Computed values

According to HSE06, the (10-10) surface of W3Mo3Al2 (R32) (6.0 Å film) has a density of states within about 0.2 eV of the Fermi energy of 0.620 states/eV per atom.

At the r²SCAN level, SnGa2ZnSr (100) (No. 44) (6.7 Å thin film) (remark: doubtful) shows a density of states within about 0.2 eV of the Fermi energy of 0.477 states/eV per atom.

At the r²SCAN level, a (11-20) film of LiYbPb (about 10 Å thick, with Ag for the outermost Li) (remark: doubtful) shows a density of states within about 0.2 eV of the Fermi energy of 3.387 states/eV per atom.

According to vdW-DF2, the (100) surface of MnFeSi2 (P21) (13.3 Å film) has a density of states within about 0.2 eV of the Fermi energy of 0.704 states/eV per atom, a spin polarisation in the vicinity of the Fermi level of -44.18 % and a maximum local spin moment of 2.814 μB.